{"compound": "H-transfer step from adsorbed SiH₃N(CH₃)₂ to the Mo(111) surface, SiH₃N(CH₃)₂* → SiH₂N(CH₃)₂* + H*", "method": "optB88-vdW//rev-vdW-DF2", "remark": "not checked against measurements", "reaction energy for separately adsorbed reactants and products [eV]": -1.40}
{"compound": "CH₃C(C)C(CH)CH₃(a) → CH₃C(C)C(C)CH₃(a) + H(a) on the (110) face of CsCl-prototype RuSi terminated by both Ru and Si", "method": "optB88-vdW//rev-vdW-DF2", "remark": "not checked against measurements", "reaction energy for separately adsorbed reactants and products [eV]": 0.02}